Computed values

| compound | space group | functional | remark | energy of mixing from CdMg3SeTe3 and CdMg3SeS3 in the Pmm2 structure [meV/atom] |
|---|---|---|---|---|
| CdMg3SeTeS2 | Pmm2, no. 25 | WC | doubtful: it includes the strain energy of another functional's geometry | 33.56 |